DFT results

hexagonal VB2
functional: r²SCAN
distance between nearest boron atoms: 1.72 Å
shortest V–B distance: 2.29 Å